Simulation summary

Crystal; Space group; Theory; Result
Ba2SrB6O12; R-3c; r²SCAN; "electron mass m* in the basal (ab) plane 0.70 m_0; electron effective mass along c 0.42 m_0"
Rb2LiAs; Cmcm; r²SCAN+rVV10; "electron effective mass along a 0.19 m_0; electron effective mass along c 0.20 m_0; m_e*[010] 0.22 m_0"
Na2Sr3PaS6; C2/m; r²SCAN+rVV10; "m_e*[010] 0.64 m_0; electron effective mass at 3° from the normal to the bc plane 1.2 m_0; electron effective mass in a direction tilted 3 degrees from the c axis 1.6 m_0"
orthorhombic thallium thorium chloride (TlThCl5); Immm; r²SCAN+rVV10; "m_e*[010] 1.4 m_0; electron effective mass along a 2.4 m_0; electron effective mass along c 39 m_0"